Calculated properties

Compound	Space group	System	Method	Remark	Isotropic hyperfine interaction with the ²⁹Si nucleus [MHz]	Anisotropic ²⁹Si hyperfine constant b (A∥ = a + 2b) [MHz]
beta-Si3N4	-	silicon-site tin, charge -1, spin 1/2, about Cs symmetry, nucleus: Si with 4 N at 1.71 to 1.73 Å, 5.88 Å from the atom with the most spin, mean of 2 alike	PBEsol on HSE06 geometries	this charge is never the stable one; the isotropic part lacks core polarization	-11.3	-0.40
diamond cubic Si	Fd-3m, #227	zinc at a substitutional site, charge 0, spin 1, about C3v symmetry, nucleus: Si with 4 Si at 2.35 to 2.36 Å, 6.01 Å from the atom with the most spin, mean of 3 alike	PBEsol on HSE06 geometries	the ground state is unsure; sensitive to the k-mesh; the isotropic part lacks core polarization	-3.30	-1.43
3C-SiC	-	defect pair of a carbon monovacancy and a silicon monovacancy, 3C polytype, charge 0, spin 1, about C3v symmetry, nucleus: Si with 4 C at 1.83 to 1.91 Å, 1.83 Å from the atom with the most spin, mean of 6 alike	HSE06	the isotropic part lacks core polarization	10.6	-0.50